DFT results

Bi6Sb3AsSe4 (space group P1) | DFT (PBEsol) | density ρ: 7.864 g/cc | mean nearest-neighbour distance: 2.857 Å | cell length a: 7.573 Å | b lattice parameter: 8.404 Å | cell parameter along the c axis: 8.417 Å | mean nearest-neighbour (NN) distance of antimony for a coordination number of 5: 3.085 Å
RuB2 (space group Pmmn) | vdW-DF3-opt1 | near-Fermi-level density of states (DOS, window half-width ≈ 0.4 eV): 0.258 states/eV per atom
Cd2HgS2Se (space group Cmc21) | HSE06 hybrid DFT | calculated direct band gap: 1.351 eV
ZrAg2 (space group I4/mmm), (100) surface, 8.8 Å film | WC (remark: doubtful: it includes the strain energy of another functional's geometry) | γ_surf: 1.77 J/m²
Sc3Rh2PdGa3 (space group P31m), Ga_Rh^{×} defect, 27-atom supercell | MS2 | near-Fermi-level density of states (DOS, window half-width ≈ 0.4 eV): 0.598 states/eV per atom
Y4ZnAl3 (space group P4/mmm), Hf_Y defect (next to 4 Al and 4 Zn), 12.5% Hf substitution | r2SCAN+SOC | near-Fermi-level density of states (DOS, window half-width ≈ 0.4 eV): 0.461 states/eV per atom
SnGe3O8 (space group C2), B_Ge defect (site 2 of 2), 1 in every 6 substituted | BLYP (remark: doubtful: it includes the strain energy of another functional's geometry) | substitution energy: 0.11 eV
EuAl2Ge2 (space group P-3m1), neutral Ge-on-Al antisite, 30-atom cell, from the pure elements | DFT (PBEsol) | formation energy E_f: 0.71 eV
TiW2Re4 (space group I4mm) | OFR2 | near-Fermi-level density of states (DOS, window half-width ≈ 0.4 eV): 0.752 states/eV per atom
Zr2PdGe2 (space group P4/mbm), Ge_Pd^{×} defect, supercell size: 30 atoms, reference: pure elements | DFT (PBEsol) | formation energy E_f: 1.93 eV
FePd6Zn5 (space group C2/m) | r2SCAN+rVV10 | formation energy from the elements: -0.51 eV per atom
silicon carbide (space group P3m1), Cu_Si defect (site 5 of 5), 1 in every 35 substituted | DFT (PBEsol) | calculated largest E_g near the Fermi energy: 1.053 eV | calculated E_LUMO − E_HOMO: 0.121 eV; vs observed: undoped SiC (6H, P63mc): band gap 2.9 eV (298 K)